Ba₂PdO₄ in No. 65; HSE; E_f -1.67 eV/atom
Hf₃Ru₂Co in No. 123; r²SCAN; average volume per atom 16.4 Å³ per atom